DFT results

When Al<sub>2</sub>CuS<sub>3</sub>I in Cm (under uniaxial strain of +4.5% in the [100] direction) is calculated with DFT-r2SCAN, the calculated minimum direct energy gap is 1.997 eV. When KHSO3 in P-1 (on the lattice of KHSeO3) is calculated with DFT-HSE06, the calculated minimum direct energy gap is 6.527 eV.